r2SCAN+rVV10 run on tetragonal ordered AgBr₀.₅Cl₀.₅ (P4/mmm, No. 123) (remark: doubtful: it includes the strain energy of another functional's geometry) finished: energy of mixing from AgBr and AgCl in the Fm-3m structure = 6.892 meV/atom
PBEsol run on cubic ordered AgBr₀.₂₅Cl₀.₇₅ (Pm3̄m, No. 221) (remark: doubtful: it includes the strain energy of another functional's geometry) finished: energy of mixing from AgBr and AgCl in the Fm-3m structure = 4.582 meV/atom